DFT results

When YGaGe$_{2}$ in P4/mmm is calculated with PBEsol, the heat of formation is -0.53 eV per atom.
When CaFeRuNi3 in P6/mmm (1 + 1 superlattice) is calculated with OFR2 (remark: doubtful: it includes the strain energy of another functional's geometry), the heat of formation is 0.07 eV per atom.
When ZrSnSi$_{2}$O$_{8}$ in I$\bar{4}$ (1 + 1 superlattice) is calculated with PBEsol (remark: doubtful), the reciprocal of the direction-averaged inverse hole effective mass is 1.524 m₀.
When wolframite-type scandium niobate in P2/c is calculated with PBEsol, the average volume per atom is 11.5 Å³ per atom.
We ran r2SCAN on TiVN2 in R-3m (4 + 4 superlattice) and found that its heat of formation is -1.57 eV per atom.
When KNaCu$_{2}$Te$_{2}$ in P$\bar{3}$m1 is calculated with PBEsol, the reciprocal of the direction-averaged inverse hole effective mass is 0.165 m₀, the G$_{VRH}$ is 20.26 GPa, the E$_{VRH}$ is 50.84 GPa, the C11 is 103.2 GPa, the C12 is 41.87 GPa and the C13 is 13.29 GPa.
When MoCoRhAl$_{3}$ in P4/mmm (1 + 1 superlattice) is calculated with SevenNet-l3i5 (machine-learned potential) (remark: doubtful: it relaxed to a cell whose proportions differ from the given one's by over 8%), the average volume per atom is 13.6 Å³ per atom.
When MgHf2 in R-3m is calculated with LAK, the D(E) averaged from about 0.4 eV below to about 0.4 eV above E$_{F}$ is 0.523 states/eV per atom.